Crystal  Symmetry  System  Functional  Result
Mo3Ru  Fm-3m  -  RPBE  volume 15.6 Å³ per atom
scheelite-type RbTcO4  I41/a  (001) surface, 9.8 Å film  MS2  electron affinity 3.87 eV